(101)-oriented alpha-cristobalite SiO$_{2}$ with 4.9 Q3 Si-OH surface sites per nm², band of the Si-O stretch of OH bonded to Si (mixed with the motion of the slab's own bonds; the lower in wavenumber of 2 such; one mode per cell) at the reacting site after the step O-SiMe3* + AlMe2(OiPr) → O-AlMe(OiPr)* + SiMe4 (earlier: SiMe3(NMe2) binds at O-H and loses NMe2 as HNMe2), A$_{cell}$ = 1.6 nm² by PBEsol (remark: not checked against measurements; the product may have lower forms; rough, from few k-points) => infrared intensity per cell, sum of the two in-plane polarizations 130 km/mol